Computed values

We ran HSE06@PBE on rock-salt strontium selenide (space group Fm-3m) (+1.5% biaxial strain in the (001) plane) and found that its theoretical Eg^dir is 3.757 eV. Experimentally, unstrained SrSe (NaCl type, Fm-3m) has a smallest direct gap of 4.47 eV (single crystal, 2 K, direct gap at X point).
When BaS (space group Fm-3m) (on the lattice of PbS) is calculated with GLLB-SC, the theoretical Eg^dir is 2.992 eV. When unstrained BaS (phase not stated) is measured, the smallest direct gap is 3.94 eV (2 K, at X).